First-principles data

Crystal & Space group & Functional & Modulus of rigidity [GPa] & Young's modulus [GPa] \\
\hline
Rb2ZrTe3 & P21/c & r2SCAN+rVV10 & 7 & 18 \\
Sr3Au8 & Immm, No. 71 & DFT (r2SCAN) & 15 & 43 \\
BaSn3 & I4/mmm, No. 139 & DFT (r2SCAN) & 25 & 61 \\
6H-A phase of Ba3NiSb2O9 & - & DFT (r2SCAN) & 55 & 142 \\